Simulation summary

the cadmium gallium selenide Cd$_2$Ga$_2$Se$_5$ (space group P2$_1$) was studied in r²SCAN, where its net magnetic moment μ equals 0.0 Bohr magnetons per atom.